At the HSE06 level, CaAu5GaGe (space group Imm2) (remark: doubtful: it includes the strain energy of another functional's geometry) shows a mixing enthalpy with respect to Immm CaAu5Ga2 and Immm CaAu5Ge2 of 1.253 meV per atom.